{"formula": "wurtzite GaN with Sc on 33.3% of the cation sites, with the dopants filling whole columns along c", "case": "stress-free, Ga32Sc16N48 cell", "xc": "r²SCAN+rVV10", "V per cation [Å³]": 24.47, "c/a axial ratio": 1.574, "average internal cell parameter u, in units of c": 0.3861}
{"formula": "wurtzite AlN doped with 8.33% Dy on the cation sites", "case": "no applied stress, one SQS realization with cell contents Al44Dy4N48", "xc": "r²SCAN+rVV10", "V per cation [Å³]": 21.80, "c/a axial ratio": 1.588, "average internal cell parameter u, in units of c": 0.3841}
{"formula": "wurtzite AlN doped with 8.33% Lu on the cation sites", "case": "(0001) film, +3% biaxial strain, one Al44Lu4N48 SQS, lowest-barrier unconstrained switching path found, 48 f.u.", "xc": "r²SCAN+rVV10", "saddle-point volume per cation site [Å³]": 22.52, "saddle-point c/a ratio": 1.514, "calculated bandgap (at the transition state) [eV]": 3.6}
{"formula": "tetragonal (P42/nmc) ZrO2 with Ca on 3.12% of the cation sites, compensating vacancies on 1.56% of the O sites and uncompensated vacancies on 1.56% of the O sites", "case": "stress-free, one quasi-random Zr31CaO62 cell", "xc": "r²SCAN+rVV10", "V per cation [Å³]": 33.56}
{"formula": "wurtzite GaN doped with 8.33% B on the cation sites", "case": "film orientation (0001), -2% biaxial strain, Ga44B4N48 simulation cell, one quasi-random structure", "xc": "r²SCAN+rVV10", "V per cation [Å³]": 20.89, "c/a axial ratio": 1.680, "average internal cell parameter u, in units of c": 0.3723, "average in-plane normal stress, (σ_1 + σ_2)/2, tension positive [GPa]": -10.2}
{"formula": "wurtzite ZnO doped with 33.3% Mg on the cation sites", "case": "(0001) film, -2% biaxial strain, Zn32Mg16O48 SQS cell, homogeneous polarization switching via the h-BN-like structure", "xc": "r²SCAN+rVV10", "saddle-point volume per cation site [Å³]": 21.79, "saddle-point c/a ratio": 1.574, "calculated bandgap (at the transition state) [eV]": 2.1}
{"formula": "wurtzite GaN with La on 41.7% of the cation sites", "case": "stress-free, one quasi-random Ga28La20N48 cell", "xc": "r²SCAN+rVV10", "V per cation [Å³]": 29.98, "c/a axial ratio": 1.589, "average internal cell parameter u, in units of c": 0.3808}
{"formula": "tetragonal (P42/nmc) HfO2 doped with 6.25 at.% Ti (cation basis)", "case": "-1% biaxial strain relative to the polar phase's (001) plane, lowest-energy orientation for this phase, one Hf30Ti2O64 SQS cell", "xc": "r²SCAN+rVV10", "remark": "the tetragonal cell is distorted, and is tetragonal only on average", "V per cation [Å³]": 32.67, "average in-plane normal stress, (σ_1 + σ_2)/2, tension positive [GPa]": -5.0}
{"formula": "Ca-doped tetragonal (P42/nmc) HfO2 with Ca on 3.12% of cation sites and compensating vacancies on 1.56% of O sites", "case": "+1% biaxial strain relative to the polar phase's (111) plane, lowest-energy orientation for this phase, one Hf31CaO63 SQS cell", "xc": "r²SCAN+rVV10", "remark": "the tetragonal cell is distorted, and is tetragonal only on average", "V per cation [Å³]": 33.29, "average in-plane normal stress, (σ_1 + σ_2)/2, tension positive [GPa]": 0.0}
{"formula": "polar orthorhombic (Pca21) ZrO2 with Te on 6.25% of the cation sites", "case": "stress-free, one quasi-random Zr30Te2O64 cell, uniform polarization reversal with the polar and spacer layers swapping roles", "xc": "r²SCAN+rVV10", "remark": "the band's highest image may be no saddle; another path to the same state is lower", "saddle-point volume per cation site [Å³]": 36.98, "calculated bandgap (at the transition state) [eV]": 3.4}
{"formula": "La+V co-substituted ZrO2 with the tetragonal P42/nmc structure (cation-site fractions: 6.25% La, 6.25% V)", "case": "no applied stress, one SQS realization with cell contents Zr28La2V2O64", "xc": "r²SCAN+rVV10", "V per cation [Å³]": 34.33}
{"formula": "tetragonal (P42/nmc) HfO2 with Mg on 3.12% of the cation sites and compensating vacancies on 1.56% of the O sites", "case": "stress-free, one quasi-random Hf31MgO63 cell", "xc": "r²SCAN+rVV10", "V per cation [Å³]": 32.95}
{"formula": "Pca2₁ ZrO2 with 12.5% Er on cation sites, compensated by vacancies on 3.12% of O sites", "case": "no applied stress, one SQS realization with cell contents Zr28Er4O62", "xc": "r²SCAN+rVV10", "remark": "a more distorted form of the stress-free polar phase is lower", "V per cation [Å³]": 34.64, "mean polar off-site displacement of the anion sublattice from fluorite [angstrom]": 0.247}
{"formula": "polar orthorhombic (Pca21) HfO2 with Sr on 6.25% of the cation sites and compensating vacancies on 3.12% of the O sites, with the dopants filling adjacent cation planes in turn, normal to the polar phase's b axis", "case": "stress-free, Hf30Sr2O62 cell", "xc": "r²SCAN+rVV10", "V per cation [Å³]": 33.64, "mean polar off-site displacement of the anion sublattice from fluorite [angstrom]": 0.273}
{"formula": "ferroelectric orthorhombic (Pca2_1) ZrO2 with 3.12% uncompensated oxygen vacancies (per O site)", "case": "Zr32O62 cell, film with (001) orientation at -2% equibiaxial strain", "xc": "r²SCAN+rVV10", "V per cation [Å³]": 32.89, "mean polar off-site displacement of the anion sublattice from fluorite [angstrom]": 0.320, "average in-plane normal stress, (σ_1 + σ_2)/2, tension positive [GPa]": -9.5}
{"formula": "vacancy-compensated antipolar Pbca-Hf0.5Zr0.5O2 (3.12 cation% Al, 3.12 cation% Y, 1.56% of O sites vacant)", "case": "no applied stress, one SQS realization with cell contents Hf15Zr15AlYO63", "xc": "r²SCAN+rVV10", "V per cation [Å³]": 33.29}
{"formula": "wurtzite GaN with Sc on 25% of the cation sites", "case": "stress-free, one quasi-random Ga36Sc12N48 cell, lowest unconstrained path found for polarization reversal in 48 formula units", "xc": "r²SCAN+rVV10", "saddle-point volume per cation site [Å³]": 24.45, "saddle-point c/a ratio": 1.590, "calculated bandgap (at the transition state) [eV]": 2.5}
{"formula": "wurtzite GaN doped with 33.3% In on the cation sites", "case": "(0001) film, +2% biaxial strain, Ga32In16N48 SQS cell, homogeneous polarization switching via the h-BN-like structure", "xc": "r²SCAN+rVV10", "saddle-point volume per cation site [Å³]": 24.59, "saddle-point c/a ratio": 1.495, "calculated bandgap (at the transition state) [eV]": 1.4}
{"formula": "tetragonal (P42/nmc) ZrO2 with S on 6.25% of the anion sites", "case": "fully relaxed Zr32O60S4 supercell", "xc": "r²SCAN+rVV10", "remark": "the tetragonal cell is distorted, and is tetragonal only on average", "V per cation [Å³]": 35.65}
{"formula": "cation–anion codoped Pca2₁ HfO2 (Ta on 12.5% of cation sites, N on 6.25% of anion sites)", "case": "no applied stress, one SQS realization with cell contents Hf28Ta4O60N4", "xc": "r²SCAN+rVV10", "V per cation [Å³]": 32.87, "mean polar off-site displacement of the anion sublattice from fluorite [angstrom]": 0.286}
{"formula": "wurtzite AlN doped with 8.33% In on the cation sites", "case": "no applied stress, one SQS realization with cell contents Al44In4N48", "xc": "r²SCAN+rVV10", "V per cation [Å³]": 21.48, "c/a axial ratio": 1.605, "average internal cell parameter u, in units of c": 0.3812}
{"formula": "tetragonal (P42/nmc) ZrO2 with Ta on 12.5% of the cation sites and N on 6.25% of the anion sites", "case": "stress-free, one quasi-random Zr28Ta4O60N4 cell", "xc": "r²SCAN+rVV10", "V per cation [Å³]": 33.78}
{"formula": "Gd/Sc co-doped o-HfO2 (nonpolar Pbcn, 3.12 cation% Gd, 3.12 cation% Sc, 1.56% of O sites vacant for charge compensation)", "case": "no applied stress, one SQS realization with cell contents Hf30GdScO63", "xc": "r²SCAN+rVV10", "V per cation [Å³]": 36.16}
{"formula": "Be-Hf co-doped wurtzite AlN with 25% Be and 25% Hf on the cation sites", "case": "no applied stress, one SQS realization with cell contents Al24Be12Hf12N48", "xc": "r²SCAN+rVV10", "V per cation [Å³]": 21.57, "c/a axial ratio": 1.502, "average internal cell parameter u, in units of c": 0.4007}
{"formula": "polar orthorhombic (Pca21) Hf0.5Zr0.5O2 with La on 12.5% of the cation sites and F on 6.25% of the anion sites", "case": "stress-free, one quasi-random Hf14Zr14La4O60F4 cell, uniform polarization reversal with oxygen crossing the cation planes, through Pbcm", "xc": "r²SCAN+rVV10", "saddle-point volume per cation site [Å³]": 34.64, "calculated bandgap (at the transition state) [eV]": 4.2}
{"formula": "Ca-Si co-doped wurtzite GaN with 12.5% Ca and 12.5% Si on the cation sites", "case": "no applied stress, one SQS realization with cell contents Ga36Ca6Si6N48", "xc": "r²SCAN+rVV10", "V per cation [Å³]": 23.36, "c/a axial ratio": 1.616, "average internal cell parameter u, in units of c": 0.3789}
{"formula": "layered hexagonal AlN doped with 16.7 cat% Sc, held flat", "case": "on a wurtzite-phase (0001) template at +2% epitaxial strain, single quasirandom Al40Sc8N48 supercell", "xc": "r²SCAN+rVV10", "V per cation [Å³]": 19.82, "c/a axial ratio": 1.341, "average in-plane normal stress, (σ_1 + σ_2)/2, tension positive [GPa]": -17.6}
{"formula": "wurtzite AlN doped with 25% Sc on the cation sites", "case": "(0001) film, -2% biaxial strain, Al36Sc12N48 SQS cell, homogeneous polarization switching via the h-BN-like structure", "xc": "r²SCAN+rVV10", "saddle-point volume per cation site [Å³]": 19.70, "saddle-point c/a ratio": 1.448, "calculated bandgap (at the transition state) [eV]": 2.1}
{"formula": "GaN in the rock-salt (B1) structure with O replacing 12.5% of the anions and 4.17% of the cation sites left vacant for charge compensation", "case": "fully relaxed Ga46N42O6 supercell", "xc": "r²SCAN+rVV10", "V per cation [Å³]": 18.74}
{"formula": "polar orthorhombic (Pca21) HfO2 with La on 12.5% of the cation sites and Nb on 12.5% of the cation sites", "case": "stress-free, one quasi-random Hf24La4Nb4O64 cell, uniform polarization reversal with the polar and spacer layers swapping roles", "xc": "r²SCAN+rVV10", "saddle-point volume per cation site [Å³]": 34.98, "calculated bandgap (at the transition state) [eV]": 3.6}
{"formula": "Mg-Ta co-doped wurtzite AlN with 16.7% Mg and 8.33% Ta on the cation sites", "case": "(0001) film, -1% biaxial strain, one Al36Mg8Ta4N48 SQS, lowest-barrier unconstrained switching path found, 48 f.u.", "xc": "r²SCAN+rVV10", "saddle-point volume per cation site [Å³]": 22.03, "saddle-point c/a ratio": 1.631, "calculated bandgap (at the transition state) [eV]": 2.2}
{"formula": "cation–anion codoped Pca2₁ ZrO2 (Al on 12.5% of cation sites, F on 6.25% of anion sites)", "case": "no applied stress, one quasirandom Zr28Al4O60F4 supercell, lowest-energy route found for polarity inversion of 32 f.u., path unconstrained", "xc": "r²SCAN+rVV10", "remark": "the polar phase is strongly distorted; a more distorted form of the stress-free polar phase is lower", "saddle-point volume per cation site [Å³]": 33.84, "calculated bandgap (at the transition state) [eV]": 4.5}